Calculated properties

ωB97M-V//r2SCAN+rVV10 predicts that the reaction S-H* + Si2Cl6 → S-Si(SiCl3)Cl2* + HCl (first ligand exchange; SiCl3 = trichlorosilyl) on Ge(100)-(2×1) with 0.5 ML SH and 0.5 ML H, one of each per dimer, every SH on the same side of the dimer row (lateral cell area of 1.28 nm²) (remark: not checked against measurements) has an energy of adsorption before reaction, with negative values for bound states of -0.48 eV, an E(separated products) − E(separated reactants) of 0.10 eV, a best-site reaction energy including product desorption, from separated reactants to separated products (best of the sites found) of -0.06 eV, a ΔE_rxn from the separated reactants to the adsorbed products, prior to desorption of 0.09 eV and a desorption energy of the gaseous product of 0.01 eV.